β-Ga2O3 (C2/m), Al on Ga's site next to Ca on Ga's site, charge -1, on the Ga site with 6 O at 1.94 to 2.07 Å, atom: Ca with 6 O at 2.16 to 2.32 Å, part of the defect
functional: HSE06 ΔSCF on r2SCAN geometries
remark: such values missed their lab check, which had only other elements
Ca 2p BE shift referenced to the calcium-on-gallium defect with charge -1: 0.01 eV